Formula; Symmetry; Case; Theory; E_f [eV]
Sr2YRuO6; P21/c; neutral O vacancy, site 4e at 0.34 0.23 0.04, O-rich; r²SCAN; 4.24
Ti6C5; C2/m; neutral C-site vacancy (VC), C-rich environment, lattice site 4h, frac. coords 0 0.17 0.5; r²SCAN; 1.88
thortveitite-type Y2Si2O7; -; neutral Si-site vacancy (VSi), Si-rich growth conditions; r²SCAN; 14.53
six-layer hexagonal BaRuO3; -; neutral O-site vacancy (VO), O-rich environment, lattice site 6h, frac. coords 0.51 0.03 0.25; r²SCAN; 3.42